a bilayer of ZrSSe (Se-Zr-S from the bottom) on SnS2 in AbC BcA stacking (sites lettered from the bottom, anions in capitals, strained to a common lattice) was studied in optB86b-vdW (remark: not checked against measurements), where its energy of the valence band top measured from the vacuum level above equals -5.899 eV and its conduction band minimum relative to the top vacuum level equals -5.426 eV.
gaseous CHFBrI (name: bromofluoroiodomethane) was studied in binary-encounter-Bethe (BEB) theory on G0W0 levels//ωB97X-D3(BJ) (remark: not checked against measurements), where its Maxwellian electron-impact ionization rate coefficient at T_e = 2 eV equals 4.3e-16 m³/s, its Maxwellian electron-impact ionization rate coefficient at T_e = 3 eV equals 3.4e-15 m³/s, its Maxwellian electron-impact ionization rate coefficient at T_e = 5 eV equals 2e-14 m³/s and its Maxwellian electron-impact ionization rate coefficient at T_e = 10 eV equals 9.7e-14 m³/s.